Computed values

Compound  Case  Method  WBI of the Si–N bond to the leaving group  IAO charge on the central Si atom [e]  IAO charge on the leaving N [e]
intermediate in the aqueous cleavage of the Si-N bond of Si(NHSiH3)(OH)2-NHSiH3 (a cluster model of silicon nitride) by H3PO4  3 further explicit waters, etchant at 1 mol/L, associative path; at this point: adduct  ωB97M-V/SMD//B3LYP-D4  0.41  1.79  -0.93